Simulation summary

orthorhombic Sc4Sb3Te (space group Cmmm) | r2SCAN+rVV10 | D_calc 5.56 g/cm³ | energy relative to competing phases 8 meV atom⁻¹ | E_coh 4.68 eV per atom | total DOS at the Fermi energy 0.29 per eV per atom